Simulation summary

Formula & Space group & System & Functional & Spectral width of the emission at T = 300 K (e⁻ capture, initial q = 0) [eV] \\
\hline
orthorhombic SrCa$_{2}$Te$_{3}$ & Immm, No. 71 & point defect $\mathrm{Ni_{Ca}}$ & r²SCAN+rVV10 with HSE06 band edges & 0.47 \\